First-principles data

DD-r²SCAN run on m-HfO₂, Br on the O site (BrO), on the O site with 3 Hf neighbours at a mean 2.08 Å, net spin 1 μB at charge +4 and 0 μB at charge +3 (remark: it has rearranged away from the named sites; one charge is never the lowest (negative U); such values missed their lab check) finished: energy of the effective phonon mode at charge +4, 1D configuration coordinate for the +4/+3 transition = 23 meV, lattice relaxation energy in charge state +3, starting from the relaxed structure of charge state +4 = 1.30 eV, Huang–Rhys S of the final charge state +3 after a vertical transition at the geometry of charge state +4 = 44, energy of the effective phonon mode at charge +3, 1D configuration coordinate for the +4/+3 transition = 25 meV, photoluminescence linewidth at 0 K for recombination of a conduction-band electron with the defect in charge state +4 = 0.52 eV